Simulation summary

Within MS-B86bl, MnCo2Sn [Fm-3m] is found to have a density of states within about 0.4 eV of the Fermi level of 0.440 states/eV per atom, a spin polarisation near the Fermi level of 45.79 % and a largest spin moment on one atom of 3.289 μB. In the lab, MnCo2Sn (Fm-3m) shows an ordered moment of 4 μB (L2_1, for Mn).
Within r2SCAN+rVV10, Zn substituting for Al in TaRuCoAl [F-43m] (1 in 8) is found to have a density of states within about 0.4 eV of the Fermi level of 0.335 states/eV per atom, a spin polarisation near the Fermi level of 95.60 %, a net spin moment of the cell of 7 μB and a largest spin moment on one atom of 1.121 μB.
Within DFT-HSE06, C3TaTi2 [#164] is found to have a density of states within about 0.4 eV of the Fermi level of 0.196 states/eV per atom.
Within DFT-r2SCAN, Mo2Pd7PtW2 [#25] is found to have a density of states within about 0.4 eV of the Fermi level of 0.583 states/eV per atom and an energy of mixing from MoWPt4 and MoWPd4 in the Pmmn structure of -6.811 meV/atom.
A neutral Sc vacancy in C15 ScIr2 [Fd-3m] (24-atom cell) was studied in TPSS, where its density of states within about 0.4 eV of the Fermi level equals 0.798 states/eV per atom.
Within DFT-PBEsol, Hf5N5Ti [#12] is found to have a density of states within about 0.4 eV of the Fermi level of 0.388 states/eV per atom, a shear modulus (Hill average) of 137.6 GPa, a Young's modulus (Hill average) of 348.7 GPa, a Poisson's ratio (Hill average) of 0.267, a longitudinal speed of sound in a polycrystal of 5.848 km/s and a transverse speed of sound in a polycrystal of 3.296 km/s.
The neutral point defect N_{i} in OY3 [#182] (24-atom simulation cell) was studied in DFT-PBEsol, where its density of states within about 0.4 eV of the Fermi level equals 1.076 states/eV per atom.
Within DFT (LDA), Ge3La8Se5 [#166] is found to have a density of states within about 0.4 eV of the Fermi level of 0.304 states/eV per atom.
Within DFT-HSE06, HfTa2TiO8 [Cm] (remark: doubtful: the average over energy may be far from the value at the Fermi level itself, and can even change the other way) is found to have a density of states within about 0.4 eV of the Fermi level of 0.115 states/eV per atom.
F6FeNb [#225] was studied in optB88-vdW+U, where its density of states within about 0.4 eV of the Fermi level equals 0.587 states/eV per atom, its spin polarisation near the Fermi level equals -99.36 % and its largest spin moment on one atom equals 3.879 μB.
Within DFT-HSE06, AsBa2Pd6Si [#166] is found to have a density of states within about 0.4 eV of the Fermi level of 0.302 states/eV per atom.
Within DFT-HSE06, the point defect Ta_{Sc} in In3LaSc2 [#123] (1/8 substitution) is found to have a density of states within about 0.4 eV of the Fermi level of 0.605 states/eV per atom.